First-principles data

We ran GGA-PBEsol on a two-dimensional structure of NbW2S5Te (remark: doubtful) and found that its electron work function is 5.23 eV.